[rev-vdW-DF2] the reaction Ru(C6H6)(chd)* → Ru(cyclo[CCHCHCHCHCH])(chd)* + H* on Ru(0001) precovered with 1.3 C6H6 per nm², 1.59 nm² cell, chd: 1,3-cyclohexadiene (remark: the barrier may be too high, as the path starts above the reactants' lowest state): transition-state C–H bond length for the bond being broken = 1.49 angstrom, absolute value of the transition-state imaginary frequency, frozen slab = 740 cm⁻¹, net Bader charge on the adsorbate in the activated complex = -0.31 e, E_ZPE(TS) − E_ZPE(IS) = -0.12 eV
[rev-vdW-DF2] the reaction Ir(CH2CHCH2)* + O* → Ir(CH2CHCH)* + OH* on Ir(111): transition-state C–H bond length for the bond being broken = 1.37 angstrom, r(H···O) of the newly forming bond in the transition structure = 1.28 angstrom, absolute value of the transition-state imaginary frequency, frozen slab = 1527 cm⁻¹, net Bader charge on the adsorbate in the activated complex = -0.60 e, E_ZPE(TS) − E_ZPE(IS) = -0.16 eV
[rev-vdW-DF2] dissociation of adsorbed CH3CH2OH into adsorbed CH3CHOH and H on CH2CHCHCH2-precovered Mo(110) (1.8 CH2CHCHCH2 per nm²), 1.12 nm² cell: transition-state C–H bond length for the bond being broken = 1.47 angstrom, absolute value of the transition-state imaginary frequency, frozen slab = 1041 cm⁻¹, net Bader charge on the adsorbate in the activated complex = -0.42 e, E_ZPE(TS) − E_ZPE(IS) = -0.19 eV
[rev-vdW-DF2] the reaction CHCHCHCH* → CHCHCHC* + H* on Si-terminated tetragonal MoSi2(112): transition-state C–H bond length for the bond being broken = 1.52 angstrom, absolute value of the transition-state imaginary frequency, frozen slab = 794 cm⁻¹, net Bader charge on the adsorbate in the activated complex = -2.15 e, E_ZPE(TS) − E_ZPE(IS) = -0.15 eV
[rev-vdW-DF2] the reaction CH2CHCO* → CHCHCO* + H* on Co(0001): transition-state C–H bond length for the bond being broken = 1.64 angstrom, absolute value of the transition-state imaginary frequency, frozen slab = 815 cm⁻¹, net Bader charge on the adsorbate in the activated complex = -1.02 e, E_ZPE(TS) − E_ZPE(IS) = -0.14 eV
[rev-vdW-DF2] *CH2CH → *CH2C + *H on the Al/Ni-terminated NiAl(110) facet: transition-state C–H bond length for the bond being broken = 1.77 angstrom, absolute value of the transition-state imaginary frequency, frozen slab = 654 cm⁻¹, net Bader charge on the adsorbate in the activated complex = -1.04 e, E_ZPE(TS) − E_ZPE(IS) = -0.12 eV
[rev-vdW-DF2] the reaction CHCHCHCHCO* → CCHCHCHCO* + H* on Rh(111): transition-state C–H bond length for the bond being broken = 1.56 angstrom, absolute value of the transition-state imaginary frequency, frozen slab = 772 cm⁻¹, net Bader charge on the adsorbate in the activated complex = -0.65 e, E_ZPE(TS) − E_ZPE(IS) = -0.15 eV
[rev-vdW-DF2] splitting of chemisorbed CH3NH2 into adsorbed CH2NH2 and a hydrogen adatom on Si-terminated C54-type TiSi2(111) (remark: the barrier may be too low, as DFT didn't follow the whole path): transition-state C–H bond length for the bond being broken = 1.67 angstrom, absolute value of the transition-state imaginary frequency, frozen slab = 471 cm⁻¹, net Bader charge on the adsorbate in the activated complex = -0.74 e, E_ZPE(TS) − E_ZPE(IS) = -0.17 eV
[rev-vdW-DF2] surface reaction Ni(CH2CHCH2)2_ads → Ni(CH2CHCH2)(CH2CHCH)_ads + H_ads on single-crystal Ni(111) (remark: it probably has a faster way to split): transition-state C–H bond length for the bond being broken = 1.74 angstrom, absolute value of the transition-state imaginary frequency, frozen slab = 769 cm⁻¹, net Bader charge on the adsorbate in the activated complex = -0.53 e, E_ZPE(TS) − E_ZPE(IS) = -0.16 eV
[rev-vdW-DF2] C2H4 + O → CH2CH + OH reaction with all species adsorbed on Cu(111): transition-state C–H bond length for the bond being broken = 1.46 angstrom, r(H···O) of the newly forming bond in the transition structure = 1.23 angstrom, absolute value of the transition-state imaginary frequency, frozen slab = 1467 cm⁻¹, net Bader charge on the adsorbate in the activated complex = -1.00 e, E_ZPE(TS) − E_ZPE(IS) = -0.16 eV
[rev-vdW-DF2] the reaction cyclo[CCHCHCHCH]* → cyclo[CCCHCHCH]* + H* on Al/Ir-terminated IrAl(110): transition-state C–H bond length for the bond being broken = 1.43 angstrom, absolute value of the transition-state imaginary frequency, frozen slab = 602 cm⁻¹, net Bader charge on the adsorbate in the activated complex = -1.16 e, E_ZPE(TS) − E_ZPE(IS) = -0.13 eV
[rev-vdW-DF2] *CH3OH → *CH2OH + *H on the Co/Si-terminated CoSi2(110) facet: transition-state C–H bond length for the bond being broken = 1.42 angstrom, absolute value of the transition-state imaginary frequency, frozen slab = 642 cm⁻¹, net Bader charge on the adsorbate in the activated complex = -0.29 e, E_ZPE(TS) − E_ZPE(IS) = -0.15 eV
[rev-vdW-DF2] *C2H5 → *C2H4 + *H on the N/Ti-terminated TiN(100) facet: transition-state C–H bond length for the bond being broken = 1.85 angstrom, absolute value of the transition-state imaginary frequency, frozen slab = 504 cm⁻¹, net Bader charge on the adsorbate in the activated complex = -0.51 e, E_ZPE(TS) − E_ZPE(IS) = -0.14 eV
[rev-vdW-DF2] N(CH3)3* → CH3N(CH2)CH3* + H* step on the Ni-terminated δ-Ni2Si(100) slab (axes b < a < c): transition-state C–H bond length for the bond being broken = 1.66 angstrom, absolute value of the transition-state imaginary frequency, frozen slab = 932 cm⁻¹, net Bader charge on the adsorbate in the activated complex = -0.09 e, E_ZPE(TS) − E_ZPE(IS) = -0.16 eV
[rev-vdW-DF2] CHNH2_ad → CNH2_ad + H_ad on IrSi (011) (Si-terminated, axes b < a < c): transition-state C–H bond length for the bond being broken = 1.51 angstrom, absolute value of the transition-state imaginary frequency, frozen slab = 726 cm⁻¹, net Bader charge on the adsorbate in the activated complex = 0.03 e, E_ZPE(TS) − E_ZPE(IS) = -0.17 eV
[rev-vdW-DF2] H-elimination step cyclo[C(CH2CH3)CH2CH2CH2CH2]* → cyclo[C(CH2CH3)CH2CH2CH2CH]* + H* on a NiSi(111) slab with Ni/Si termination: transition-state C–H bond length for the bond being broken = 1.75 angstrom, absolute value of the transition-state imaginary frequency, frozen slab = 985 cm⁻¹, net Bader charge on the adsorbate in the activated complex = -0.75 e, E_ZPE(TS) − E_ZPE(IS) = -0.16 eV
[rev-vdW-DF2] reaction hfac* → CF3C(O)CC(CF3)O* + H* on Al-terminated θ-CuAl2(001), hfac: hexafluoroacetylacetonate (remark: the saddle has no imaginary mode on a rigid slab; the surface itself rearranges; a much lower path may exist): transition-state C–H bond length for the bond being broken = 1.75 angstrom, net Bader charge on the adsorbate in the activated complex = -3.35 e, E_ZPE(TS) − E_ZPE(IS) = -0.15 eV
[rev-vdW-DF2] reaction CH3C(CH2)CH3* → CH3C(CH2)CH2* + H* on Al-terminated RuAl(100) precovered with 1.9 tmm per nm², 1.07 nm² cell, tmm: trimethylenemethane: transition-state C–H bond length for the bond being broken = 1.69 angstrom, absolute value of the transition-state imaginary frequency, frozen slab = 722 cm⁻¹, net Bader charge on the adsorbate in the activated complex = -1.43 e, E_ZPE(TS) − E_ZPE(IS) = -0.14 eV